DFT results

## gas-phase reaction MoBr → Mo + Br
PBE0-D3(BJ) results
Mo-Br distance to the leaving ligand in the reactant: 2.434 Å
total Wiberg-Mayer bond order to the leaving ligand: 0.93
relaxed force constant of the bond that breaks: 180 N/m
Bader charge on the leaving ligand in the reactant: -0.58 e
electronic dissociation energy to unrelaxed fragments: 324 kJ/mol